Calculated properties

Task: estimate the r2SCAN+SOC result for a neutral Vac_Mn center in MnTa2 [I4/mmm, #139] (27-atom cell, Ta-rich).
Answer: defect formation energy 1.86 eV

Task: estimate the HSE06 hybrid DFT result for a neutral Vac_O center in TiCdTeO6 [P312, #149] (27-atom cell, from the pure elements) (remark: doubtful: it includes the strain energy of another functional's geometry).
Answer: defect formation energy 2.67 eV

Q: What does r2SCAN+rVV10 give for a neutral Vac_Se center (site 3 of 7) in Mo3TaSe7Te [Cm, #8] (24-atom cell, from the pure elements)?
A: The defect formation energy is 3.17 eV.

Q: What does OFR2 give for a neutral Au vacancy (site 1 of 3) in PtAu3 [Pmm2] (32-atom cell, Pt-rich) (remark: doubtful: it includes the strain energy of another functional's geometry)?
A: The defect formation energy is 0.58 eV.

Q: What does r2SCAN+SOC give for a neutral Va_Se center (site 1 of 3) in a sheet of V2Se3 (30-atom cell, V-rich) (remark: doubtful: it includes the strain energy of another functional's geometry)?
A: The defect formation energy is 1.88 eV.

Q: What does BLYP give for a neutral Se-on-Te antisite (site 2 of 3) in Pb4SeTe3 [Pm] (32-atom cell, from the pure elements) (remark: doubtful: it includes the strain energy of another functional's geometry)?
A: The defect formation energy is -0.57 eV.

Task: estimate the PET-OMat-S (machine-learned potential) result for a neutral Vac_Ir center in IrCa2Sr [Cmcm, #63] (24-atom cell, from the pure elements).
Answer: defect formation energy 1.10 eV

Task: estimate the r2SCAN-L result for a neutral Yb_Ir center in cubic Laves phase Ir2Yb (24-atom cell, Ir-rich) (remark: doubtful: it includes the strain energy of another functional's geometry).
Answer: defect formation energy 3.20 eV

Task: estimate the DFT-LDA result for a neutral Ag_Na center in AgNaC2 [P4/mmm, #123] (32-atom cell, from the pure elements) (remark: doubtful: it includes the strain energy of another functional's geometry).
Answer: defect formation energy 2.65 eV

Q: What does DFT (PBEsol) give for a neutral Vac_Si center in ZnSiO3 [R32, #155] (40-atom cell, from the pure elements) (remark: doubtful)?
A: The defect formation energy is 11.29 eV.

Q: What does r2SCAN meta-GGA give for a neutral Vac_Hg center (next to 2 Se and 2 Te) in Hg3SSeTe [Imm2, #44] (30-atom cell, from the pure elements)?
A: The defect formation energy is 1.29 eV.

Task: estimate the PET-OMAD-S (machine-learned potential) result for a neutral Vac_Si center (site 1 of 5) in SiSn [Imm2, #44] (30-atom cell, Sn-rich).
Answer: defect formation energy 1.74 eV

Task: estimate the DFT (PBEsol) result for a neutral Vac_N center (next to 4 In and 2 Sc) in InScN2 [C2/c, #15] (32-atom cell, from the pure elements).
Answer: defect formation energy 2.18 eV

Task: estimate the MACE-MPA-0 (machine-learned potential) result for a neutral Vac_O center in AuBa2O2Cl [R-3m, #166] (42-atom cell, from the pure elements).
Answer: defect formation energy 3.37 eV

Task: estimate the PET-OMAD-S (machine-learned potential) result for a neutral Ru_Nb center in Ru9MoNb2 [P4/mmm, #123] (48-atom cell, from the pure elements).
Answer: defect formation energy 1.15 eV

Q: What does HSE06 hybrid DFT give for a neutral Ca_i center in PdCaO3 [P6322, #182] (30-atom cell, from the pure elements) (remark: doubtful: it includes the strain energy of another functional's geometry)?
A: The defect formation energy is -3.19 eV.